According to ωB97M-V/SMD//B3LYP-D4, the aqueous cleavage of the Hf-O bond of HfF3-OSi(OH)3 (a cluster model of a silicate of Hf) by H3PO4 (3 further explicit waters, etchant at 1 mol/L, a path on which the metal first binds the new group) (remark: this method missed its lab check; includes the metal's uptake of water; the metal may hold too few waters; forms with a further bridge, which can be much lower, were left out) has a relative electronic energy of the product complex (separated reactants set to zero) of -174.7 kJ mol⁻¹.

According to r2SCAN+rVV10, the reaction O-H* + Mo(PhEt)2 → O-Mo(PhEt)(PhEt·H)* (Mo(PhEt)2 = bis(ethylbenzene)molybdenum) at a full inhibitor layer of acetylacetone (enol) (bound by Hacac + OH* → C5H7O2* + H2O; 3.6 per nm²), less one molecule per cell, on a-Al2O3 with a surface OH coverage of 7.2 per nm² (1.11 nm² supercell) (remark: not checked against measurements; a lower path may exist; an unconfirmed saddle; one patch of a glass that a learned potential made; the slab has a lower form) has a transition-state energy relative to the separated reactants of 2.41 eV and an E_TS(inhibited) − E_TS(uninhibited), each at its best site of 2.14 eV.

According to rev-vdW-DF2, CH4* on Rh(211) (remark: this method missed its lab check) has an E_ad (negative = bound) of -0.24 eV.

At the a collision-limit estimate on r2SCAN-D4//PBE0-D3(BJ) level, the gas-phase reaction TiF3 → TiF2 + F (remark: not checked against measurements) shows a log10 of an upper bound on the high-pressure rate constant in s⁻¹ at 200 °C of -51.8, a log10 of an upper bound on the high-pressure rate constant in s⁻¹ at 300 °C of -39.8 and a log10 of an upper bound on the high-pressure rate constant in s⁻¹ at 400 °C of -31.3.

At the HSE06 on r2SCAN geometries level, a Ga atom (neighbours O at 1.84, 1.84, 1.85 and 1.85 Å; nearest metal Ga at 3.00 Å; 4.59 Å from the defect) at an O vacancy (charge +1; the missing O was bonded to 3 Ga; nearest metals Ga at 1.7 Å, Ga at 1.8 Å, Ga at 2.1 Å, Ga at 3.1 Å and Ga at 3.1 Å) in a-Ga2O3 (remark: not checked against measurements; a learned potential made the glass; this method's Ga and In couplings were 30 to 70% too small in two measured radicals; the isotropic part lacks core polarization; this form is never the stable one in HSE06) shows a ⁶⁹Ga isotropic hyperfine coupling constant of 116 MHz, a gallium-69 principal hyperfine value of least magnitude of 113 MHz, a principal ⁶⁹Ga hyperfine coupling constant of intermediate magnitude of 114 MHz and a largest-magnitude ⁶⁹Ga A-tensor principal component of 123 MHz.

At the PBEsol ΔSCF on r2SCAN+rVV10 geometries level, a C atom (in C4H10AlO; bonded to 3 H and C; C-C 1.52 Å) of reacted AlMe2(OiPr) (split into C4H10AlO (on Ir and O) and CH3 (on O)) on Ir(111)-(2×2)-O (θ = 1/4, fcc sites) (areal coverage of 0.98 per square nanometer) (remark: its lab check passed, but had no case like this; other products may be lower) shows a C 1s BE (vs. E_F, one-point calibration to experiment) of 284.18 eV.

According to ωB97M-V//ωB97X-D3(BJ), the gas-phase dissociation GeMe3(OCH2CF3)⁺ → GeMe3⁺ + OCH2CF3 (remark: not checked against measurements) has a dissociation energy D_0 of 1.15 eV.

According to PBEsol on HSE06 geometries, Sn on Ga's site next to interstitial O in InGaZnO4 in P2/m (Ga and Zn ordered in rows, charge 0, spin 1/2, about C1 symmetry, nucleus: Zn with 5 O at 1.94 to 2.14 Å, 2.14 Å from the atom with the most spin, mean of 2 alike) (remark: this charge is never the stable one; the sign means little, as η is near 1) has a zinc-67 nuclear quadrupole coupling constant (NQCC) of -16.6 MHz.

According to HSE, a Ti substitutional on Si adjacent to a vacant C site in 4H-SiC (4H polytype, charge +1, spin 1/2, on the hexagonal site of C and the quasi-cubic site of Si, about Cs symmetry, nucleus: Si with 3 C at 1.85 to 1.88 Å, 3.0 Å from the atom with the most spin, mean of 2 alike) (remark: the isotropic part lacks core polarization) has a weakest principal silicon-29 hyperfine coupling of -12.6 MHz, a middle principal silicon-29 HFC value by magnitude of -14.0 MHz and a ²⁹Si A-tensor eigenvalue of greatest magnitude of -31.5 MHz.

According to rev-vdW-DF2, Mo_n (n = 5) on bare rutile-phase TiO2(110) (lowest total energy among the structures sampled, no cluster-surface reaction) (remark: the same calculation in r2SCAN+rVV10 missed its lab check; depends on the slab's thickness) has an energy per atom to break the cluster up completely into isolated adatoms on the surface of 1.84 eV, an energy required to detach a single atom from the cluster onto the bare surface as an isolated adatom of 2.85 eV, an energy per atom relative to the bulk metal of 1.88 eV, a cluster binding energy per atom with respect to atoms in vacuum (> 0 if bound) of 4.88 eV and an E_3 + E_2 − E_N (adsorbed clusters, N the total number of atoms) of 3.56 eV.

At the r2SCAN+rVV10 level, a free-standing (110) slab of tetragonal (P42/nmc) HfO2 with 6 cation layers (planes indexed using lattice constants 3.6, 3.6, 5.2 Å, after adsorption of 2 HF on each face of the 26 Å² cell) (remark: not checked against measurements; it may have no barrier to the lower form; only metastable) shows an E_surf (mean of both faces, relative to the crystal and free HF at 0 K) of -1.0 J m⁻², an E_form from bulk monoclinic P21/c and free molecular HF at 0 K of -154.1 meV per cation and an energy relative to the most stable structure found for this film of 52 meV per cation.

According to PBEsol (partly with r2SCAN force constants) + T-matrix and Boltzmann transport, a Sb substitutional on Al in 2H-AlN (defects of charge -2 at 1×10²⁰ cm⁻³, no scattering by free electrons or holes, mean over crystal directions) (remark: the same calculation in r2SCAN missed its lab check on dopants that give free carriers; the defect's scattering is probably a little low; from a small supercell, whose images affect the defect strongly) has a thermal conductivity (lattice part, 200 K) of 90.3 W m-1 K-1, a thermal conductivity (lattice part, 400 K) of 62.5 W m-1 K-1 and a thermal conductivity (lattice part, 600 K) of 49.3 W m-1 K-1.